We ran r²SCAN on a Zn atom (bonded to 4 O at 1.93 to 2.07 Å) (the lower in coupling of 2 such) in low-density a-InGaZnO4 (ρ = 5.53 g/cm³) (defect-free, quenched sample 7) (remark: such values missed their lab check; a learned potential made the glass) and found that its ⁶⁷Zn quadrupole coupling C_Q (eQV_zz/h) is 19.1 MHz and its EFG asymmetry parameter η is 0.88.

We ran RPBE on Si vacancy in Mo5Si3 (I4/mcm) (remark: the same calculation in r2SCAN missed its lab check on diffusion in compounds; a lower path may exist) and found that its basal-plane migration energy is 5.34 eV and its basal-plane diffusion activation energy Q, E_f + Em, stoichiometric composition at 300 °C is 6.67 eV.

When WCl6(ads) on β-Si3N4(0001), surface termination 6.0 NH2/nm² + 6.0 NH/nm² (coverage 0.67 per nm², intact) is calculated with RPBE-D3//r²SCAN+rVV10 (remark: not checked against measurements; its spin isn't that in which it was relaxed; the gap nearly closes, so it's sensitive to the cell and method), the adsorption energy E_ads (negative = exothermic) is -0.86 eV.

When SrTiO3 (perovskite) ((110) film at -3% biaxial strain, space group Imma, pseudocubic axes a ≤ b, single domain at 0 K and fixed strain) is calculated with DFT-LDA (remark: the same calculation in r2SCAN+rVV10 missed its lab check; functionals disagree on whether it's polar; omits the quantum motion that keeps real SrTiO3 non-polar), the smallest principal static dielectric constant εs,min is 69.5, the intermediate principal component of the diagonalized static dielectric tensor is 450 and the largest principal static dielectric constant is 580.

We ran RPBE ΔSCF on r²SCAN+rVV10 geometries on a Si atom (bonded to 4 Cl) of intact adsorbed SiCl4 on (2×2)-O/Ru(0001) (0.25 ML, hcp hollow) (coverage 0.99 per nm²) (remark: not checked against measurements; at best metastable, as a reacted form is lower) and found that its Si 2p3/2 BE shift from Si with 4 bonded Cl neighbors in SiCl4 vapor (WF of the adsorbate-free surface added) is -1.75 eV.

We ran r²SCAN on N at the O position next to an interstitial H atom (N(O)–H(i)) in cubic yttrium sesquioxide (charge 0) (remark: such values missed their lab check, which had only other elements) and found that its initial-state chemical shift of the yttrium 3d binding energy for one atom 2.3 Å from the centre of the defect, referenced to the perfect lattice is -0.18 eV, its Y 3d core-electron binding energy shift ΔCEBE referenced to defect-free bulk (initial-state model, mean of 2 atoms at a distance of 2.4 Å from the defect centre) is -0.12 eV, its initial-state chemical shift of the yttrium 3d binding energy for one atom 2.9 Å from the centre of the defect, referenced to the perfect lattice is 0.13 eV, its initial-state chemical shift of the yttrium 3d binding energy for one atom 3.5 Å from the centre of the defect, referenced to the perfect lattice is -0.01 eV, its initial-state chemical shift of the yttrium 3d binding energy for one atom 3.6 Å from the centre of the defect, referenced to the perfect lattice is 0.01 eV and its initial-state chemical shift of the yttrium 3d binding energy for one atom 3.7 Å from the centre of the defect, referenced to the perfect lattice is 0.03 eV.

We ran GGA-PBEsol on perovskite CaTiO3 ((111) film at -2% biaxial strain, space group P21/c, pseudocubic axes a ≤ b ≤ c) (remark: not checked against measurements) and found that its unit cell parameter a is 3.753 Å, its unit-cell edge length b is 3.788 Å, its cell length c is 3.788 Å, its formula unit volume Vfu is 53.79 Å³, its average inter-octahedral bond angle at the shared anions is 153.1 ° and its maximum lattice angle deviation from 90° is 1.8 °.

When HfBr4 adsorbed on amorphous SiO2 with 4.1 OH per nm² (coverage 0.69 per nm², intact) is calculated with r²SCAN+rVV10 (remark: this method missed its lab check; distant slab atoms move, so it may depend on the cell's size; one small patch, and a learned potential made the glass; the surface is metastable, as it has a lower form), the adsorption energy E_ads (negative = exothermic) is -1.27 eV.